DFT results

LAK on r2SCAN geometries run on amorphous InGaZnO₄ quenched at 270 K/ps, Ga atom (bonded to 4 O; 3.77 Å from the defect) at an O vacancy (charge 0; the missing O was bonded to 2 In and 1 Ga; nearest metals Ga at 1.7 Å, In at 2.0 Å, In at 2.5 Å, Zn at 2.9 Å and In at 3.0 Å) (remark: such values missed their lab check; a learned potential made the glass) finished: quadrupole interaction constant C_Q of the ⁷¹Ga nucleus = 14.9 MHz
DFT-PBEsol run on a-SiO₂ terminated by OH at an areal density of 4.1 nm⁻², band of the Si-O stretch of OH bonded to Si (mixed with the bend of OH bonded to Si; one mode per cell) at the reacting site after the step O-H* + Si(nPr)Cl3 → O-Si(nPr)Cl2* + HCl, computational cell 1.5 nm² in area (remark: one small patch, and a learned potential made the glass; the product may have lower forms) finished: ⟨d⟩ of the stretching bonds = 1.637 Å
RPBE//rev-vdW-DF2 run on decomposition of NH₃* to NH₂* + H* on the (110) surface of molybdenum precovered with ethylbenzene at 1.1 molecules per square nanometer, 1.75 nm² cell, PhEt: ethylbenzene (remark: any barrier to entering the layer is left out) finished: apparent activation energy relative to the gas-phase reactant = 0.35 eV